{"formula": "CuCd2(AsO4)2", "sg": "P-1, triclinic", "xc": "r2SCAN+U", "electric field gradient V_zz at As [×10²¹ V/m²]": -3.87, "quadrupole asymmetry parameter for arsenic": 0.67, "modulus of the arsenic nuclear quadrupole coupling e²Qq/h [MHz]": 29.1, "highest As NQR frequency [MHz]": 15.6}
{"formula": "CaRu2Ga3", "sg": "Cmcm", "xc": "DFT-r2SCAN", "V/N [Å³/atom]": 18.0}
{"formula": "AgSbAsO6", "sg": "C2/c", "xc": "DFT-r2SCAN", "Pugh ratio (K/G)": 2.26, "P-wave velocity V_P [km s⁻¹]": 5.41, "v_t [km s⁻¹]": 2.85, "Debye velocity [km s⁻¹]": 3.19, "Debye temperature T_D [K]": 415, "minimal lattice thermal conductivity (k_min) [W/(m·K)]": 1.2}
{"formula": "Y3Ir3Al", "sg": "Cmcm", "xc": "DFT-r2SCAN", "calculated electronic band gap [eV]": 0.00}
{"formula": "Pb3FeF9·H2O", "sg": "P-1, triclinic", "xc": "r2SCAN+U", "Pb 6s PDOS per atom integrated over occupied states": 1.9, "VBM-referenced center of mass of the occupied Pb 6s partial DOS [eV]": -4.46, "Pb 6p PDOS per atom integrated over occupied states": 0.7, "VBM-referenced center of mass of the occupied Pb 6p partial DOS [eV]": -3.44, "Fe 3d PDOS per atom integrated over occupied states": 5.5, "VBM-referenced center of mass of the occupied Fe 3d partial DOS [eV]": -5.80}
{"formula": "intermetallic Ti3Ni2Ga4", "sg": "C2/m, monoclinic", "xc": "DFT-r2SCAN", "orbital-resolved DOS at E_F for Ti 3d (eV⁻¹ per Ti atom)": 0.94, "orbital-resolved DOS at E_F for Ni 3d (eV⁻¹ per Ni atom)": 0.44, "orbital-resolved DOS at E_F for Ga 4s (eV⁻¹ per Ga atom)": 0.017, "orbital-resolved DOS at E_F for Ga 4p (eV⁻¹ per Ga atom)": 0.12}
{"formula": "Zr4AuC2S", "sg": "P-6m2, hexagonal", "xc": "DFT-r2SCAN", "S 3p PDOS per atom integrated over occupied states": 4.6, "occupied S 3p band center relative to the Fermi level [eV]": -5.16}
{"formula": "Na3FeO3", "sg": "P21/c", "xc": "r2SCAN+U", "CBM effective mass [m_0]": 0.57}
{"formula": "La3As2Te", "sg": "P-3m1, trigonal", "xc": "r2SCAN+rVV10", "Drude plasma energy ħΩ_p [eV]": 3.07, "root mean square (RMS) electron velocity on the Fermi surface [×10⁵ m/s]": 6.37, "ρ·λ [×10⁻¹⁶ Ω m²]": 33.6, "ħω_p,min [eV]": 2.07, "max. plasma freq. [eV]": 3.46, "ρλ along the most favorable axis [×10⁻¹⁶ Ω m²]": 26.6}
{"formula": "Ruddlesden-Popper Sr2HfO4", "sg": "I4/mmm, tetragonal", "xc": "DFT-r2SCAN", "in-plane (ab) hole effective mass [m_0]": 2.7, "m_h* (∥ c) [m_0]": 1.1}
{"formula": "strontium calcium lead chloride SrCaPbCl6", "sg": "P42nm, tetragonal", "xc": "r2SCAN shifted to the HSE06 gap with spin–orbit coupling", "direct-transition absorption onset at α = 1 × 10⁴ cm⁻¹ [eV]": 4.60, "calculated optical absorption onset relative to E_g [eV]": 0.00, "direct-transition absorption onset at α = 10 × 10⁴ cm⁻¹ [eV]": 4.60, "α at 589 nm (direct transitions only) [per μm]": 0.00, "ideal solar cell efficiency for a 0.5 μm thick absorber with direct absorption only [%]": 0.0}
{"formula": "La2PdAl", "sg": "P4/mmm", "xc": "DFT-r2SCAN", "σ_abs/V for a small spherical nanoparticle in water at λ = 400–700 nm [μm²/μm³]": 18, "σ_abs/V for a small spherical nanoparticle in water at λ = 700–1350 nm [μm²/μm³]": 4.8}